First-principles data

Task: estimate the PBEsol result for CsCrP2Se7 [C2] (ε = +1% along [100], all other strain components zero).
Answer: largest spin moment on one atom 3.287 μB

Task: estimate the LDA result for Ru7Pt [Im-3m].
Answer: largest spin moment on one atom 0.000 μB

Task: estimate the PBE+U result for In3CrMn2O9 [Cmcm].
Answer: largest spin moment on one atom 4.170 μB

Q: What does PBEsol give for Li4TaCo3O8 [R-3m] (ε = -4.5% along [0001], all other strain components zero)?
A: The largest spin moment on one atom is 2.674 μB and the uniaxial stress, positive in tension is -10.92 GPa.